DFT results

oxygen vacancy near the a-Al₂O₃/a-SiO₂ interface (3-coordinated site (all Al) in amorphous Al₂O₃, 0.5 Å away from interface 2) was studied in HISS (remark: one site in one model; a metastable level in HSE06; includes a wider rearrangement of the stack; not converged with the cell's size; the same calculation in HSE06 missed its lab check), where its ε(+1/0) − E_VBM, a-Al₂O₃ equals 3.65 eV.